MnFe2ZnN in P4/mmm / PBEsol+DMFT / largest persistent d-electron local moment in the paramagnet 2.981 μB / maximum equal-time d-shell moment 3.272 μB
MnNi7 in Fm-3m, -1.5% biaxial strain in the (001) plane / PBEsol+DMFT / largest persistent d-electron local moment in the paramagnet 3.538 μB / maximum equal-time d-shell moment 3.696 μB
Sc2TiGa in #123, same cell size and shape as Sc2HfGa / PBEsol+DMFT / largest persistent d-electron local moment in the paramagnet 0.354 μB / maximum equal-time d-shell moment 1.725 μB / ratio of the quasiparticle effective mass to the band mass 1.152
MnPd2PtO6 in #65 / PBEsol+DMFT / largest persistent d-electron local moment in the paramagnet 4.793 μB / maximum equal-time d-shell moment 4.815 μB
tetragonal Zr2Fe / PBEsol+DMFT / largest persistent d-electron local moment in the paramagnet 0.213 μB / maximum equal-time d-shell moment 1.760 μB / ratio of the quasiparticle effective mass to the band mass 1.161
Mn3CrRu4 in #229 / PBEsol+DMFT / largest persistent d-electron local moment in the paramagnet 3.046 μB / maximum equal-time d-shell moment 3.341 μB
CrCo2Ga in #139 / PBEsol+DMFT / largest persistent d-electron local moment in the paramagnet 2.393 μB / maximum equal-time d-shell moment 2.938 μB
Mn5CoPt2 in #139 / PBEsol+DMFT / largest persistent d-electron local moment in the paramagnet 2.480 μB / maximum equal-time d-shell moment 2.995 μB